First-principles data

Formula & Symmetry & Method & Excess of the least direct gap over the band gap by HSE06 with spin-orbit coupling [eV] & Narrowing of HSE06's band gap by spin-orbit coupling [eV] \\
\hline
Cu2ZnGeTe3S & Cm & HSE06 with spin-orbit coupling & 0.23 & 0.12 \\
MgHg2S3 & Imm2 & HSE06 with spin-orbit coupling & 0.00 & 0.01 \\
Ti2SnO6 & P-31m & HSE06 with spin-orbit coupling & 0.49 & 0.00 \\
CdSb2 & I4122 & HSE06 with spin-orbit coupling & 0.29 & 0.09 \\